PBEsol predicts that ThCr2Si2-type BaNi2As2(101) (film thickness 11.6 Å) has an average nearest-neighbour interatomic distance of 2.484 Å, a height difference between the highest and lowest nuclei in the film of 10.57 Å and a shortest interatomic distance d_min of 2.252 Å.

PBEsol gives beta-trisilicon tetranitride(0001) (film thickness 4.4 Å) an average nearest-neighbour interatomic distance of 1.670 Å, a height difference between the highest and lowest nuclei in the film of 3.616 Å and a shortest interatomic distance d_min of 1.613 Å.

PBEsol predicts that a (110) slab of CoHf (≈9 Å thick, Hf → Sn substitution at the outermost Hf sites) has an average nearest-neighbour interatomic distance of 2.585 Å, a geometric thickness (center to center of the outermost atoms) of 6.657 Å and a substituent–host nearest-neighbor distance in the film of 2.705 Å.

PBEsol gives RuNiGe2(110) (P4/mmm) (film thickness 8.5 Å) an average nearest-neighbour interatomic distance of 2.497 Å, a height difference between the highest and lowest nuclei in the film of 6.641 Å and a shortest interatomic distance d_min of 2.410 Å.

PBEsol gives CaC2-type lutetium dicarbide(100) (I4/mmm) (film thickness 8.8 Å) an average nearest-neighbour interatomic distance of 1.657 Å, a height difference between the highest and lowest nuclei in the film of 7.248 Å and a shortest interatomic distance d_min of 1.284 Å.

PBEsol predicts that β1-NiZn(110) (film thickness 9.4 Å) has an average nearest-neighbour interatomic distance of 2.451 Å, a height difference between the highest and lowest nuclei in the film of 7.711 Å and a shortest interatomic distance d_min of 2.404 Å.

PBE+D3(BJ) gives a 2D form of HfSn2S5Se (Cm) (layer number N = 1) an average nearest-neighbour interatomic distance of 2.568 Å, a geometric thickness (center to center of the outermost atoms) of 3.115 Å, an a-axis lattice constant of 3.668 Å and a b-axis length of 19.13 Å.

PBE+D3(BJ) gives a 2D form of TlGaSeTe (R3m) (4-layer stack) an average nearest-neighbour interatomic distance of 2.663 Å, a geometric thickness (center to center of the outermost atoms) of 29.91 Å and an average layer spacing d_avg of 8.201 Å.

PBE+D3(BJ) predicts that a 2D form of alpha-dibismuth triselenide (3-layer stack) has an average nearest-neighbour interatomic distance of 2.903 Å, a geometric thickness (center to center of the outermost atoms) of 26.03 Å and an average layer spacing d_avg of 9.510 Å.

PBE predicts that the (11-20) facet of LaLuO3 (lanthanum lutetium oxide) (P3m1) (film thickness 5.6 Å) has an average nearest-neighbour interatomic distance of 2.171 Å, a height difference between the highest and lowest nuclei in the film of 4.603 Å and a shortest interatomic distance d_min of 1.994 Å.

PBEsol predicts that Ca2Pd2Ge(100) (Fdd2) (film thickness 7.4 Å) has an average nearest-neighbour interatomic distance of 2.642 Å, a height difference between the highest and lowest nuclei in the film of 6.519 Å and a shortest interatomic distance d_min of 2.428 Å.

PBE+D3(BJ) predicts that a 2D form of VNbSe4 (P2/m) (layer number N = 1) has an average nearest-neighbour interatomic distance of 2.523 Å, a geometric thickness (center to center of the outermost atoms) of 3.323 Å, an a-axis lattice constant of 3.380 Å and a b-axis length of 5.859 Å.